Within ωB97X-D3(BJ), gaseous Rh(C5Me5)(C2H4)⁻ (doublet, anion of: (ethylene)(pentamethylcyclopentadienyl)rhodium) is found to have a zero-point vibrational energy of 7.438 eV.